Simulation summary

formula; symmetry; system; theory; remark; result
amorphous In-Ga-O with In:Ga = 2:1; -; "O atom (bonded to 3 In; 3.86 Å from the defect) at interstitial H (charge -1; as a hydroxyl; nearest metals Ga at 2.4 Å, In at 2.5 Å, Ga at 2.6 Å, In at 2.6 Å and In at 2.7 Å)"; LAK on r2SCAN geometries; "such values missed their lab check; a learned potential made the glass; metals trap two of the electrons, and in HSE06 such forms are almost never as stable as charge +1"; ¹⁷O C_Q -1.94 MHz
HNMe2 adsorbed on bare monoclinic ZrO2(-111); -; adsorbed without dissociation, 0.75/nm²; r2SCAN+rVV10; -; "shortest bond length between an N atom of the adsorbate and an Zr atom of the surface 2.40 Å; largest change in carbon-nitrogen bond length on adsorption 0.020 Å; largest change in carbon-hydrogen bond length on adsorption -0.013 Å; largest change in nitrogen-hydrogen bond length on adsorption 0.012 Å"
Re-doped Σ13 (510)[001] symmetric tilt grain boundary in bcc Mo; -; segregation site: most compressed Mo, boundary area per solute atom = 0.76 nm²; DFT (r2SCAN); this method missed its lab check; solute segregation energy, referenced to a substitutional site in bulk Mo (negative values favour segregation) -0.24 eV
C2H6 adsorbed on β-Si3N4(0001) with 6.0 OH and 6.0 NH per nm²; -; coverage 0.67 per nm², intact; ωB97M-V//r2SCAN+rVV10; "not checked against measurements; the surface is metastable, as it has a lower form"; energy of adsorption, negative when adsorption is favorable -0.29 eV
amorphous InGaZnO4; -; O atom (bonded to 1 In, 1 Ga and 1 Zn at 1.88 to 2.13 Å), non-defective cell, melt-quench realization 8; r2SCAN with semicore states; "such values missed their lab check; a learned potential made the glass"; ¹⁷O C_Q 3.35 MHz
gaseous Al(SH)2; -; name: bis(sulfanyl)aluminium; ωB97M-V//ωB97X-D3(BJ); -; "change in cation energy upon geometry optimization from the neutral structure -0.86 eV; E(anion//anion) − E(anion//neutral) -0.46 eV"
MgO; Fm-3m; S on O's site, net spin 1 μB at charge +1 and 0 μB at charge 0; DFT (r2SCAN); -; "generalised configuration coordinate offset ΔQ between the +1 and 0 charge states 0.95 amu^½ Å; ΔR_max between charge states +1 and 0 0.06 Å"
In-Ga-Zn oxide (amorphous, 3:2:1 metal atomic ratio); -; "O atom (bonded to 2 In, 1 Ga and 1 Zn; 3.56 Å from the defect) at interstitial H (charge -1; as a hydroxyl; nearest metals Ga at 2.3 Å, Zn at 2.5 Å, Ga at 2.6 Å, In at 2.8 Å and In at 2.8 Å)"; LAK on r2SCAN geometries; "such values missed their lab check; a learned potential made the glass; metals trap two of the electrons, and in HSE06 such forms are almost never as stable as charge +1; includes a lasting rearrangement of the glass"; ¹⁷O C_Q -1.58 MHz
amorphous In-Zn-O with In:Zn = 5:1; -; "O atom (bonded to 3 In; 2.32 Å from the defect) at an O vacancy (charge +2; the missing O was bonded to 4 In; nearest metals In at 2.1 Å, In at 2.2 Å, In at 2.4 Å, In at 2.8 Å and In at 3.6 Å)"; DFT (r2SCAN); "such values missed their lab check; a learned potential made the glass"; "¹⁷O C_Q 5.79 MHz; EFG tensor asymmetry 0.33"
the gas-phase dissociative electron attachment e⁻ + PFCl → PCl⁻ + F; -; -; CCSD(T)//ωB97X-D3(BJ); not checked against measurements; thermochemical reaction threshold ΔE(0 K) 3.65 eV
Si2ON2; Cmc21; Mg on Si's site; DFT (r2SCAN); this charge state isn't settled; "nearest-neighbour Mg–O distance, charge state -1 1.82 Å; magnesium displacement from the lattice site in the -1 charge state 0.26 Å"
extra Zn atom in PSG with P:Si = 1:8; -; charge state +1, averaged over the lowest-energy site in each cell; DFT (r2SCAN); "this method missed its lab check; the glass is a bond-switching model"; first-neighbour distance of the Zn atom 1.96 Å
OH-terminated wurtzite ZnO(0001) with a bridging hydroxyl density of 5.6 nm⁻²; -; butanethiol adsorbed, lateral cell area 1.08 nm², under 10 Pa of gas; transition-state theory on ωB97M-V//r2SCAN+rVV10; "not checked against measurements; includes a rearrangement of the surface; the polar slab has an unscreened field"; log10 of the equilibrium fractional coverage by the intact molecule at 250 °C, ignoring reactions -5.6
*CHNH2 → *NH2 + *CH on the Si-terminated (111) facet of NiSi2; -; -; harmonic transition-state theory on RPBE//rev-vdW-DF2; -; "log10 of the forward rate constant in s⁻¹ at 200 °C 0.1; log10 of the forward rate constant in s⁻¹ at 300 °C 2.2; log10 of the forward rate constant in s⁻¹ at 400 °C 3.8; log10(k_rev/s⁻¹) at 300 °C, per site at unit coverages -1.9"
amorphous Al2O3 with 7.2 F per nm²; -; "surface Al atom (bonded to 4 O and F, and to O of the adsorbate; 1.7 Å below the adsorbate-free surface's top heavy atom) beside intact adsorbed HCOOH, coverage 0.90 per nm²"; r2SCAN on r2SCAN+rVV10 geometries; "one small patch, and a learned potential made the glass; the surface is metastable, as it has a lower form"; "ground-state partial charge on Al from Bader analysis 2.53 e; Bader charge of Al with the core hole (hole charge included) 3.00 e"
wurtzite Ga0.75Sc0.25N with Gd on 2.08% of the cation sites; -; stress-free, one quasi-random Ga35Sc12GdN48 cell, single domain; hybrid DFT (HSE06); not checked against measurements; "second-order elastic constant C11 298 GPa; second-order elastic constant C12 137 GPa; second-order elastic constant C13 118 GPa; second-order elastic constant C33 263 GPa; second-order elastic constant C44 82 GPa"
reaction Ru(acac)(CO)2* → Ru(CO)2* + acac* on Ru/Si-terminated CsCl-type RuSi(110); -; acac: acetylacetonate; r2SCAN+rVV10//rev-vdW-DF2; "the same calculation in rev-vdW-DF2 missed its lab check; the saddle is mainly another motion than the bond's breaking"; activation energy from the adsorbed reactant 1.61 eV
Ru(CO)2 + N2 dissociation channel of the isolated Ru(CO)2(N2) molecule; -; -; ωB97M-V//ωB97X-D3(BJ); not checked against measurements; ΔE_diss(0 K) 0.77 eV
substitutional Br at the Ti site 4.7 Å below the Si-terminated C54-TiSi2(111) surface; -; lattice constants ordered a < b < c, bromine displaced from the site upon relaxation; rev-vdW-DF2; the clean surface is partly reconstructed; "height of the bromine atom over the uppermost atoms of the pristine surface -5.03 Å; off-center displacement of Br 0.86 Å; nearest-neighbor Br–Si distance 2.35 Å; nearest-neighbor Br–Ti distance 2.68 Å; AIM atomic charge q_Br -0.73 e; maximum host-atom displacement 0.68 Å"
gas-phase reaction e + SnCl3 → SnCl2 + Cl⁺ + 2e; -; -; ωB97M-V//ωB97X-D3(BJ); not checked against measurements; thermochemical reaction threshold ΔE(0 K) 14.83 eV
Ti(NMe2)4 adsorbed on Si(100)-(2×1), with one NH2 and one H on each dimer, and every NH2 on the same side of the row; -; adsorbed without dissociation, 0.85/nm²; r2SCAN+rVV10; not checked against measurements; energy of adsorption, negative when adsorption is favorable -0.69 eV
surface reaction cyclo[C(CHCH)CHCHCHCH](ads) → cyclo[C(CHCH)CCHCHCH](ads) + H(ads) on Ir(211); -; -; harmonic transition-state theory on optB88-vdW//rev-vdW-DF2; the same calculation in rev-vdW-DF2 missed its lab check on barriers; "log10 of the forward rate constant in s⁻¹ at 200 °C 4.7; log10 of the forward rate constant in s⁻¹ at 300 °C 6.2; log10 of the forward rate constant in s⁻¹ at 400 °C 7.3; log10(k_rev/s⁻¹) at 300 °C, per site at unit coverages 3.9"
clean (0001) surface of ruthenium; -; "bis(ethylcyclopentadienyl)ruthenium adsorbed on a full inhibitor layer of trimethoxy(propyl)silane (bound by Si(nPr)(OMe)3 → SiC6H15O3* + ½ H2; 1.9 per nm²), less one molecule per cell,, lateral cell area 1.57 nm², under 10 Pa of gas"; transition-state theory on optB88-vdW//r2SCAN+rVV10; "not checked against measurements; with estimated vibrations"; log10 of the equilibrium fractional coverage by the intact molecule at 250 °C, ignoring reactions -0.7
H interstitial in amorphous In-Zn-O (In:Zn = 2:1); -; q = -1, hydroxyl with O–Zn = 1.96 Å and O–In = 2.12 Å, next O at 1.58 Å from H; DFT (r2SCAN); "a learned potential made the glass; this method's wavenumbers just missed their lab check"; "harmonic O-H stretching frequency 3136 cm-1; r(O–H) 0.990 Å; QTAIM charge of H 0.60 e"